{"formula": "hexagonal GaS (gallium(II) sulfide)", "sg": "P6₃/mmc, #194", "xc": "PBE+D3(BJ)", "bulk modulus [GPa]": 71}
{"formula": "monoclinic Ba₃CdF₈", "sg": "Pm, #6", "xc": "PBE", "theoretical smallest direct gap [eV]": 4.447}
{"formula": "rhombohedral TaMoS₄", "sg": "R3m, #160", "xc": "optB88-vdW", "energy of formation [eV/atom]": -1.30}
{"formula": "cubic Pt₇Au", "sg": "Fm-3m, #225", "xc": "EAM (force field)", "volume [Å³/atom]": 15.3}
{"formula": "WSe₂ (tungsten diselenide)", "case": "2D sheet", "xc": "PBEsol", "theoretical band gap [eV]": 1.67}
{"formula": "monoclinic Pb₂CdV₂O₈", "sg": "P2₁/m, #11", "xc": "PBE+U", "largest spin moment on one atom [μB]": 0.000}
{"formula": "trigonal Zn₆S₅Se", "sg": "P3m1, #156", "xc": "PET-MAD-S 1.6 (machine-learned potential)", "energy of formation [eV/atom]": -0.99}
{"formula": "delta′-LiAl3", "sg": "Pm-3m", "case": "+6.75% shear strain between [001] and [110]", "xc": "r2SCAN+D3(BJ)-ATM", "remark": "doubtful", "mean Fermi velocity [10⁵ m/s]": 12.05}
{"formula": "CoNi3SiGe3", "sg": "Pm", "xc": "MACE-MPA-0 (machine-learned potential)", "lowest optical phonon at the zone centre (negative if imaginary) [cm⁻¹]": 113.7}
{"formula": "SnZnTe₂", "case": "2D sheet, +3% in-plane biaxial strain", "xc": "LAK", "mean electron mass [m_e]": 0.15}
{"formula": "orthorhombic AuCuSn₂", "sg": "Pmma, #51", "xc": "LDA", "remark": "without LO-TO splitting", "top optical phonon [cm-1]": 226}
{"formula": "monoclinic InGa₂Al₃As₆", "sg": "Pm, #6", "xc": "LDA", "volume [Å³/atom]": 23.3}